Calculated properties

defect chalcopyrite HgIn2Te4 [I-4], gap: G0W0
functional: MPB, on r2SCAN+rVV10 with the gap of G0W0 from r2SCAN
min. wavelength for anomalous dispersion (negative β_2) in a waveguide: 1056 nm